Q: What does r2SCAN meta-GGA give for the (101) facet of Ge₂SrZn₂ (space group I4/mmm) (terminated by a half-occupied layer of Sr, with Zn beneath)?
A: The work function is 2.61 eV.